crystal  symmetry  system  functional  remark  result
isolated Bi adatom on Ti(0001)  -  -  transition-state theory on PBEsol  the same calculation in r2SCAN+rVV10 missed its lab check on barriers; the saddle is unconfirmed; the program warned about an electronic state; only a scale, as the barrier is under 3 kT  rate per path of hopping in the easiest direction (25 °C) 2.5e+11 s⁻¹; rate per path of hopping in the easiest direction (100 °C) 3.4e+11 s⁻¹; rate per path of hopping in the easiest direction (250 °C) 4.8e+11 s⁻¹; rate per path of hopping in the easiest direction (400 °C) 5.8e+11 s⁻¹
zincblende aluminum arsenide  F-43m  substitutional Cr on the Al site (CrAl), charge -1, 4 unpaired electrons  HSE06 hybrid DFT  from a small supercell, whose images affect the defect strongly  distance from Cr to As (the 4 nearest As) 2.51 Å
the aqueous cleavage of the Si-O bond of Si(OH)2F-OSiH3 (a cluster model of SiO2) by HF2⁻  -  4 further explicit waters, etchant at 1 mol/L, an alternative to the lowest path found, associative path  ωB97M-V/C-PCM//B3LYP-D4  this method missed its lab check  Gibbs energy barrier at 25 °C (largest rise from the reactants or any minimum reached first) 34.0 kJ/mol
tetragonal germanium dioxide  -  substitutional W on the Ge site (WGe), net spin 0 μB at charge +2 and 1 μB at charge +1  HSE06 hybrid DFT  such values missed their lab check  emission width at 0 K (electron capture at charge +2) 0.58 eV